Calculated properties

At the r2SCAN level, orthorhombic Ni4V2Ge5 (Ibam) (uniaxial strain ε = +2% along [100]) shows a volume of 13.7 Å³ per atom. At the PBEsol+DMFT level, trigonal ordered MoS0.5Te1.5 (P3m1) shows a largest lasting moment of a d shell in the paramagnet of 0.078 μB, a largest instantaneous moment of a d shell of 1.786 μB and a mass enhancement of the quasiparticles of 1.120. At the PET-OMat-S+D3(BJ) (machine-learned potential) level, monoclinic ordered In0.5Ga0.25Al0.25Sb0.5As0.5 (Cm) (uniaxial strain ε = +0.8% along [001]) shows a volume of 28.7 Å³ per atom. According to TASK, MgZn5S4Te2 (R3) has an onset of strong absorption (10 per μm) of 4.382 eV, a reflectance at 589 nm of 15.79 %, a refractive index at 589 nm of 2.318, an extinction coefficient at 589 nm of 0.000, a refractive index at 193 nm of 2.768 and an extinction coefficient at 193 nm of 1.380.